[LAK] LaRh3Si2 in P6/mmm (remark: not checked against measurements; the lattice has imaginary phonons at 295 K in one or more functionals): combined area of the spin-up and spin-down Fermi surfaces = 16.9 Å⁻², average Fermi velocity = 8.35 ×10⁵ m/s, N(EF) = 0.225 states/(eV atom)